GeSi2C3 (space group P63mc), -0.8% biaxial strain in the (11-20) plane by PBE → electron effective mass 0.42 m₀
BaSrTiSnO6 (space group Pmmm), under biaxial strain of -1.2% in the (100) plane by LDA (remark: doubtful) → electron effective mass 1.61 m₀
Ba2ZrSnO6 (space group Fm-3m) by r²SCAN → electron effective mass 0.45 m₀
K5AgTe3 (space group P-62m) by r2SCAN+rVV10 → electron effective mass 0.27 m₀
ordered AlP0.5As0.5 (space group F-43m) by PBEsol → electron effective mass 0.31 m₀
BaSrHfSnO6 (space group F-43m) by revPBE → electron effective mass 0.36 m₀
GaAl2N3 (space group P3m1), +2% uniaxial strain along [0001] by PBE+D3 → electron effective mass 0.24 m₀
Sc2YAlO6 (space group R3) by PBE (remark: doubtful) → electron effective mass 2.95 m₀
Al2ZrO5 (space group Cmcm) by mBJ → electron effective mass 4.48 m₀
ordered Sn0.5Si0.5O2 (space group C2), under uniaxial strain of +3% in the [001] direction, other dimensions fixed by MS2 → electron effective mass 0.64 m₀
ScAlO3 (space group I4/mcm), at a pressure of 8 GPa by WC → electron effective mass 1.12 m₀
LaYGeI2, sheet, +1.5% biaxial strain in its plane by PW91+SOC → electron effective mass 0.29 m₀